Calculated properties

| Compound | Case | Theory | Remark | k_stretch(Y–Ga) for the 3 nearest Ga neighbouring Y or its starting site [eV/Å²] | k_stretch(Y–Sb) for the 3 nearest Sb neighbouring Y or its starting site [eV/Å²] | Stretching constant k(Y–Sb) for the 4th–6th nearest Sb among atoms neighboring Y or its starting site [eV/Å²] | Stretching constant k(Y–Sb) for the 7th nearest Sb among atoms neighboring Y or its starting site [eV/Å²] |
|---|---|---|---|---|---|---|---|
| gallium(III) antimonide-I | point defect Y_Ga, neutral, Y relaxed off-center, resembling a vacancy-interstitial pair | PBEsol | from a small supercell, whose images affect the defect strongly; the host's gap nearly or wholly closes in this functional | 3.0 | 4.1 | 1.7 | 0.3 |